Q: What does scalar-relativistic CCSD(T) give for an isolated Nb⁰–Os⁰ atom pair (lowest-lying state found, unrestricted orbitals) (remark: unlike r2SCAN's)?
A: The twice the total spin projection (2S_z) at 0.8 Å is 1 and the twice the total spin projection (2S_z) at 2 Å is 3.

Q: What does scalar-relativistic Hartree-Fock give for an isolated Na⁰–Mn⁰ atom pair (lowest-lying state found, unrestricted orbitals) (remark: unlike r2SCAN's)?
A: The twice the total spin projection (2S_z) at 1.1 Å is 4, the twice the total spin projection (2S_z) at 1.2 Å is 6, the twice the total spin projection (2S_z) at 1.3 Å is 6, the twice the total spin projection (2S_z) at 1.4 Å is 6, the twice the total spin projection (2S_z) at 1.5 Å is 6 and the twice the total spin projection (2S_z) at 1.6 Å is 6.

Q: What does scalar-relativistic r2SCAN give for an isolated Ar⁰–K⁰ atom pair (lowest-lying state found, unrestricted orbitals)?
A: The twice the total spin projection (2S_z) at 0.2 Å is 5, the twice the total spin projection (2S_z) at 0.25 Å is 1, the twice the total spin projection (2S_z) at 0.3 Å is 3, the twice the total spin projection (2S_z) at 0.35 Å is 3, the twice the total spin projection (2S_z) at 0.4 Å is 1 and the twice the total spin projection (2S_z) at 0.45 Å is 1.

Task: estimate the scalar-relativistic r2SCAN result for an isolated Rb⁰–Y⁰ atom pair (lowest-lying state found, unrestricted orbitals).
Answer: twice the total spin projection (2S_z) at 3.25 Å 2

Task: estimate the scalar-relativistic r2SCAN result for an isolated V⁰–Nb⁰ atom pair (lowest-lying state found, unrestricted orbitals) (remark: spin-contaminated, so the true ground state's may differ).
Answer: twice the total spin projection (2S_z) at 1.8 Å 0.00

Q: What does scalar-relativistic CCSD(T) give for an isolated V⁰–Xe⁰ atom pair (lowest-lying state found, unrestricted orbitals) (remark: unlike r2SCAN's)?
A: The twice the total spin projection (2S_z) at 2 Å is 3, the twice the total spin projection (2S_z) at 2.2 Å is 3 and the twice the total spin projection (2S_z) at 3 Å is 3.

Q: What does scalar-relativistic r2SCAN give for an isolated Nb⁰–I⁰ atom pair (lowest-lying state found, unrestricted orbitals) (remark: spin-contaminated, so the true ground state's may differ)?
A: The twice the total spin projection (2S_z) at 0.6 Å is 0.00, the twice the total spin projection (2S_z) at 1.5 Å is 0.00 and the twice the total spin projection (2S_z) at 1.6 Å is 0.00.

Q: What does scalar-relativistic ωB97M-V give for an isolated C⁰–I⁰ atom pair (lowest-lying state found, unrestricted orbitals) (remark: unlike r2SCAN's)?
A: The twice the total spin projection (2S_z) at 0.8 Å is 1.

Q: What does scalar-relativistic r2SCAN give for an isolated Rb⁰–Te⁰ atom pair (lowest-lying state found, unrestricted orbitals)?
A: The twice the total spin projection (2S_z) at 0.3 Å is 3, the twice the total spin projection (2S_z) at 0.35 Å is 3, the twice the total spin projection (2S_z) at 0.4 Å is 1, the twice the total spin projection (2S_z) at 0.45 Å is 3, the twice the total spin projection (2S_z) at 0.5 Å is 7 and the twice the total spin projection (2S_z) at 0.6 Å is 3.

Q: What does scalar-relativistic ωB97M-V give for an isolated B⁰–Cd⁰ atom pair (lowest-lying state found, unrestricted orbitals) (remark: unlike r2SCAN's)?
A: The twice the total spin projection (2S_z) at 0.35 Å is 1, the twice the total spin projection (2S_z) at 0.5 Å is 1, the twice the total spin projection (2S_z) at 0.9 Å is 1, the twice the total spin projection (2S_z) at 1 Å is 1, the twice the total spin projection (2S_z) at 1.5 Å is 1 and the twice the total spin projection (2S_z) at 1.6 Å is 1.

Task: estimate the scalar-relativistic PBE0 result for an isolated P⁰–Ba⁰ atom pair (lowest-lying state found, unrestricted orbitals) (remark: unlike r2SCAN's).
Answer: twice the total spin projection (2S_z) at 0.25 Å 5 and twice the total spin projection (2S_z) at 1 Å 1

Q: What does scalar-relativistic ωB97M-V give for an isolated Sb⁰–Xe⁰ atom pair (lowest-lying state found, unrestricted orbitals) (remark: unlike r2SCAN's)?
A: The twice the total spin projection (2S_z) at 0.35 Å is 1, the twice the total spin projection (2S_z) at 0.7 Å is 3 and the twice the total spin projection (2S_z) at 2.8 Å is 1.